Calculated properties

| crystal | symmetry | case | functional | remark | result |
|---|---|---|---|---|---|
| Mg2Co3O5 | Imm2 | - | MACE-MPA-0 (machine-learned potential) | - | lowest zone-center optical phonon frequency (negative if imaginary) 92.61 1/cm |
| Be$_{2}$RuPt | P4/mmm | at 4 gigapascals | PBE | doubtful | lowest zone-center optical phonon frequency (negative if imaginary) 218.8 1/cm |
| MgZr$_{2}$O$_{5}$ | Cmcm | - | rigid-ion Morse (force field) | - | lowest zone-center optical phonon frequency (negative if imaginary) 64.50 1/cm |
| ordered Mg$_{0.2}$Zn$_{0.8}$S | R3m | +3% (0001) biaxial strain | r2SCAN | - | lowest zone-center optical phonon frequency (negative if imaginary) 46.71 1/cm; mean high-frequency relative permittivity 5.069; orientationally averaged refractive index in the long-wavelength limit 2.252 |
| Al$_{6}$N$_{5}$P | Cm | - | SevenNet-0 (machine-learned potential) | - | lowest zone-center optical phonon frequency (negative if imaginary) 129.4 1/cm |
| Cd3SSeTe | P3m1 | +3% biaxial strain in the (0001) plane, other dimensions held | PET-OMat-S (machine-learned potential) | - | lowest zone-center optical phonon frequency (negative if imaginary) 30.69 1/cm |
| Li$_{4}$NiF$_{7}$ | F$\bar{4}$3m | - | SevenNet-0 (machine-learned potential) | - | lowest zone-center optical phonon frequency (negative if imaginary) 69.94 1/cm |
| SnSi5 | P3m1 | -2.4% biaxial strain in the (0001) plane | GFN1-xTB (tight binding) | - | lowest zone-center optical phonon frequency (negative if imaginary) 47.93 1/cm |